Calculated properties

| crystal | symmetry | system | method | remark | result |
|---|---|---|---|---|---|
| Al1 C1 Ti2 | P6$_3$/mmc | (0001) surface plane, MAX-phase structure, 27.4 Å slab, relaxed in the 1×1 cell, cut between atomic planes 2.28 Å apart, with Ti outermost on one side and Al on the other, on the side cut with Ti outermost, for the Ti atom 2.27 Å below the outermost atom | r2SCAN | r2SCAN probably overstates the clean faces' magnetism | vertical shift from the bulk lattice site (positive towards the vacuum) -0.03 angstrom; displacement parallel to the surface from the ideal bulk site 0.00 angstrom; partial charge from Bader analysis 1.39 e; minimum Ti-C distance 2.116 angstrom; atomic moment μ$_{at}$ 0.04 Bohr magnetons |
| Co | Fm$\bar{3}$m | type-B ledge (close-packed, with a triangular microfacet as its riser) on the (111)-oriented surface, vicinal (775), 13.4 Å terraces, step height 1 ML, no reconstruction, avg. over Co sites with CN = 9 for r$_{cut}$ = 2.94 Å | PBEsol | - | outward relaxation perpendicular to the vicinal surface relative to the bulk-terminated position -0.04 angstrom; mean bond-length relaxation (d − d$_{bulk}$)/d$_{bulk}$ -0.9 %; occupied d-band center relative to the Fermi level -2.07 eV; atomic moment μ$_{at}$ 1.71 Bohr magnetons |
| Cu1 Zn1 | Pm$\bar{3}$m | (111) surface plane, Cu atom 2.43 Å below the topmost atom on the Zn-terminated face of a relaxed 16.9 Å thick (1×1) slab, opposite face Cu-terminated, cleaved between planes 0.84 Å apart | r2SCAN | may depend on the slab's thickness | vertical shift from the bulk lattice site (positive towards the vacuum) -0.10 angstrom; displacement parallel to the surface from the ideal bulk site 0.00 angstrom; partial charge from Bader analysis -0.15 e; minimum Cu-Zn distance 2.433 angstrom |
| Re | P6$_3$/mmc | (10$\bar{1}$0) surface plane, Re atom 0.66 Å beneath the top atom of a relaxed 1×1 slab, 16.7 Å thick, cleaved across a 1.59 Å interlayer gap | r2SCAN | in r2SCAN the structure is unstable, or nearly so, even before it's strained | vertical shift from the bulk lattice site (positive towards the vacuum) 0.00 angstrom; displacement parallel to the surface from the ideal bulk site 0.00 angstrom; partial charge from Bader analysis -0.02 e; minimum Re-Re distance 2.704 angstrom |